Calculated properties

According to r²SCAN, C2NiU [Amm2] has a magnetic moment of 0.0 μB per atom. At the HSE06 level, B2CuO6Ta [P-1] shows a magnetic moment of 0.0 μB per atom. According to r2SCAN+rVV10, BaS3Sr2 [P63/mmc] has a magnetic moment of 0.0 μB per atom. According to r²SCAN, FeGe2LaMn [Cmme] has a magnetic moment of 0.0 μB per atom. At the r2SCAN+U level, Nd2NiO6Pt [P21/c] (remark: 4f moments left out) shows a magnetic moment of 0.0 μB per atom. According to r2SCAN+rVV10, AgNa3S2 [Ibam] has a magnetic moment of 0.0 μB per atom. At the r2SCAN+rVV10 level, Cs2O2Pd [Immm] shows a magnetic moment of 0.0 μB per atom. At the r²SCAN level, LaRhSn2 [Cmcm] shows a magnetic moment of 0.0 μB per atom. At the r²SCAN level, BaFeI4 [I-42m] (remark: the magnetic order is undecided) shows a magnetic moment of 0.7 μB per atom. At the rev-vdW-DF2 level, KCu2Se2 [I4/mmm] shows a magnetic moment of 0.0 μB per atom. According to r²SCAN, C2Mn3N4O [R-3m] has a magnetic moment of 0.0 μB per atom. At the PBE level, Nb5Sn2Zr [P-4m2] shows a magnetic moment of 0.0 μB per atom.